NaSbOSe in #160 by WC => formation energy -0.94 eV/atom
CdZnTiSe$_4$ in #82 by PET-OMAD-S (machine-learned potential) => formation energy -0.68 eV/atom
HgAl$_2$S$_4$ in #227 by GGA-PBEsol => formation energy -0.88 eV/atom
B2NSb in P-3m1 by rev-vdW-DF2 => formation energy 1.52 eV/atom
Ga$_2$TeSe in #187 by PET-OMAD-S+D3(BJ) (machine-learned potential) => formation energy -0.36 eV/atom
Pb$_3$C$_2$Ge in #44 by optB88-vdW => formation energy 1.10 eV/atom
beta-SbO2 in C2/c by PW91 => formation energy -1.17 eV/atom; vs experiment: Sb2O4 (phase not stated): formation enthalpy = -895.81 kJ/mol (298 K)
YPb2Ge2 in P-3m1 by PET-MAD-S 1.6 (machine-learned potential) => formation energy -0.32 eV/atom
YSc$_4$N$_5$ in #166 by SevenNet-0 (machine-learned potential) => formation energy -1.88 eV/atom
Ce$_3$Al in #221 by PET-OMat-S (machine-learned potential) => formation energy -0.16 eV/atom; vs experiment: Ce3Al (P63/mmc): formation enthalpy = -22 kcal/mol (298 K)
Bi$_3$InSe$_3$Te$_3$ in #160 by PET-OMat-S+D3(BJ) (machine-learned potential) => formation energy -0.31 eV/atom
Sc$_2$ZnSnO$_6$ in #187 by MACE-MPA-0 (machine-learned potential) => formation energy -2.49 eV/atom
Ag$_2$CrOF$_4$ in #36 by PBE+U => formation energy -1.84 eV/atom
SnSiO4 in P-6m2 by GGA-PBEsol (remark: doubtful: it includes the strain energy of another functional's geometry) => formation energy -1.96 eV/atom
Sn$_2$Ge$_3$SiN$_8$ in #8 by GGA-PBEsol (remark: doubtful) => formation energy -0.13 eV/atom
Ni$_2$CuSn in #187 by PET-OMat-S (machine-learned potential) => formation energy 0.11 eV/atom
MgZn$_2$Te$_3$ in #44 by MACE-MPA-0 (machine-learned potential) => formation energy -0.62 eV/atom
TiV2NbSi8 in Pmm2 by r²SCAN => formation energy -0.36 eV/atom
Na$_2$CrFeF$_6$ in #12 by GGA-PBE => formation energy -2.30 eV/atom
K$_2$TaNbO$_6$ in #225 by LAK => formation energy -2.96 eV/atom
Sb$_4$Se$_3$Te$_3$ in #2 by PBE+D3 (remark: doubtful: it includes the strain energy of another functional's geometry) => formation energy -0.18 eV/atom
Ta$_2$NbCN$_2$ in #6 by r²SCAN => formation energy -1.05 eV/atom
SbGa$_2$P$_3$ in #119 by GGA-PBEsol => formation energy 0.00 eV/atom
HfTaGe$_2$ in #123 by WC => formation energy -0.29 eV/atom
Zr$_6$CN$_5$ in #12 by PET-OMAD-S (machine-learned potential) => formation energy -1.83 eV/atom
Ti2SiGe in Pmma by r²SCAN => formation energy -0.45 eV/atom
BaGaAlTe$_4$ in #23 by LDA (remark: doubtful: it includes the strain energy of another functional's geometry) => formation energy -0.78 eV/atom
RuCo$_4$Si$_{10}$ in #12 by PET-OMat-S (machine-learned potential) => formation energy -0.41 eV/atom
NbWO5 in I4mm by GGA-PBE (remark: doubtful: it includes the strain energy of another functional's geometry) => formation energy -2.26 eV/atom
AgMg in #221 by MACE-MPA-0 (machine-learned potential) => formation energy -0.25 eV/atom; vs experiment: formation enthalpy = -37.6 kJ/mol, or -0.195 eV/atom (B2)
SiC in P63/mmc by optB86b-vdW (remark: doubtful: it includes the strain energy of another functional's geometry) => formation energy 0.50 eV/atom; vs experiment: SiC (phase not stated): formation enthalpy = -15 kcal/mol, or -0.325 eV/atom (298 K)
VSn2 in Fddd by GGA-PBE => formation energy -0.05 eV/atom